Simulation summary

formula & symmetry & case & method & computed electronic band gap [eV] \\
\hline
Zr$_{4}$Ta$_{2}$Si$_{5}$ & C2/m, No. 12 & - & HSE06 hybrid DFT & 0.00 \\
ScCoGe (10$\bar{1}$0) & P$\bar{6}$2m, No. 189 & 5.5 Å thick layer & DFT (PBEsol) & 0.00 \\
TaNbS$_{4}$ & P2/m, No. 10 & - & r2SCAN meta-GGA & 0.00 \\
Y$_{2}$AgSe & Cmcm, No. 63 & - & r2SCAN+SOC & 0.00 \\
Au$_{4}$Si (110) & I$\bar{4}$2m, No. 121 & 12.0 Å thick layer & HSEsol & 0.00 \\
PdCo$_{2}$Ge$_{2}$ (101) & P4/mbm, No. 127 & 8.8 Å thick layer & HISS & 0.00 \\
Mg4Zr4ZnCd & Cmmm & - & DFT (PBEsol) & 0.00 \\
Ca$_{6}$AuSb$_{2}$ & P$\bar{6}$2m, No. 189 & - & OFR2 & 0.00 \\